Computed values

MoPd2 (Cmcm)
functional: r2SCAN-L
density of states within about 0.2 eV of the Fermi level: 0.572 states/eV per atom

BaLaPd2Sb2 (P-3m1), P substituting for Sb, 1 in 8
functional: DFT (PBEsol)
substitution energy: -0.3 eV

rhombohedral Mo2NbHf3N6 (R3)
functional: r2SCAN+SOC
density of states within about 0.4 eV of the Fermi level: 0.271 states/eV per atom

tetragonal Al6Co5Rh (P4/mmm), indium dopant on an aluminum site (site 1 of 3), 1 in 24
functional: r2SCAN meta-GGA
lattice constant a: 2.867 Å
lattice constant c: 17.16 Å
mean distance from the doped site to its 8 nearest neighbours: 2.540 Å
change in volume per atom: 1.322 %